Calculated properties

Task: estimate the r²SCAN+rVV10 result for ordered In0.5Ga0.5As0.5P0.5 in I212121, No. 24.
Answer: net magnetic moment 0.00 μB/atom

Task: estimate the r²SCAN+rVV10 with the gap of HSE06, with independent particles result for CuPt-ordered Ga0.5Al0.5As in R3m, No. 160.
Answer: film's extinction coefficient k at 365 nm 1.00 and film's refractive index n at 365 nm 4.02

Task: estimate the HSE06 result for Al2Mo3O12 in Pbcn.
Answer: theoretical least direct gap 5.34 eV and theoretical band gap with spin-orbit coupling 5.28 eV

Task: estimate the r2SCAN result for Mn7PtN2 in P4/mmm, No. 123.
Answer: density 7.99 g/cm³, energy above competing phases 8 meV/atom, cohesive energy 4.27 eV/atom and states at Fermi level 0.50 per eV per atom

Task: estimate the G0W0 from r²SCAN (with r²SCAN's spin-orbit coupling added) result for Ta2As4O11 in P-1, No. 2.
Answer: theoretical least direct gap by G0W0 with spin-orbit coupling 5.17 eV and theoretical excess of the least direct gap over the band gap by G0W0 with spin-orbit coupling 0.00 eV

Task: estimate the HSE06 result for titanium dioxide-B.
Answer: theoretical least direct gap 4.58 eV
Measurements on TiO2 (anatase, I41/amd) find a smallest direct gap of 3.5 eV.

Task: estimate the r2SCAN result for the (001) surface of Na2Sn3O7 in Pnma.
Answer: ionization energy 5.91 eV

Task: estimate the r2SCAN result for the (0 0 1) face of Ba3Au4Sn4 in Immm, No. 71.
Answer: surface energy 0.63 J/m2

Task: estimate the phonons alone in r²SCAN, at 300 K result for Li3YMg4 in P4/mmm, No. 123.
Answer: mean free path of electrons at 300 K in r2SCAN, with any correction for spin-orbit coupling 9.0 nm and phonon-limited resistivity at 300 K in r2SCAN, with any correction for spin-orbit coupling 16.47 μΩ cm

Task: estimate the r2SCAN result for AcRh2Sn2 in P4/nmm, No. 129.
Answer: net magnetic moment 0.00 μB/atom

Task: estimate the fully quasi-harmonic phonons in HSE06 (with r²SCAN's k-mesh correction) result for Y2ZrO5 in Pnma, No. 62.
Answer: mean linear thermal expansion at 300 K in the full quasi-harmonic approximation by HSE06 9.1 10⁻⁶/K

Q: What does isotropic Eliashberg theory in r²SCAN give for ZrGeSi in Cmcm (spin-orbit: if heavy)?
A: The superconducting temperature by isotropic Eliashberg theory in r2SCAN, with any correction for spin-orbit coupling is 0.0 K.

Task: estimate the HSE06 result for Pb5TeO8 in P21/c.
Answer: formation energy -1.08 eV/atom

Q: What does r2SCAN give for ordered Sc0.25Al0.75N in Cm, No. 8?
A: The lattice thermal conductivity in its best direction at 300 K by the Boltzmann equation in r2SCAN is 108.78 W/(m K).

Q: What does r²SCAN, from the optical spectrum give for MgZr3Co8 in R3m, No. 160?
A: The plasma energy of the free electrons is 2.81 eV.

Task: estimate the r2SCAN result for the (1 1 2) face of SrAu3Ga4 in P4/mmm, No. 123.
Answer: work function 4.01 eV

Q: What does r2SCAN give for CsRe3O6F10 in P-1, No. 2?
A: The formation energy is -2.29 eV/atom.

Task: estimate the HSE06 result for TmCuTe2 in P3m1, No. 156 (remark: 4f levels left out).
Answer: theoretical least direct gap 2.16 eV

Q: What does isotropic Eliashberg theory in r²SCAN give for Ti2VC3 in Immm?
A: The superconducting temperature by isotropic Eliashberg theory in r2SCAN, with any correction for spin-orbit coupling is 3.9 K.

Q: What does r2SCAN give for V6MnGa in P4/mmm, No. 123?
A: The formation energy is -0.11 eV/atom.

Q: What does r2SCAN give for Sc4CSb2 in I4/mmm?
A: The density is 4.93 g/cm³, the energy above competing phases is -22 meV/atom, the cohesive energy is 5.11 eV/atom and the states at Fermi level is 0.70 per eV per atom.

Q: What does HSE06, on the structure from r²SCAN+U give for TiVO4 in Cmmm, No. 65?
A: The electronic permittivity is 6.79.

Q: What does r²SCAN+U give for Li2NiO2F in C2/m?
A: The volume is 8.2 Å³/atom.

Q: What does r²SCAN with independent particles and HSE06's gap, at long wavelengths give for Sr2YSbO6 in P21/c?
A: The long-wave birefringence by independent particles is 0.010 and the long-wave refractive index by independent particles is 1.87.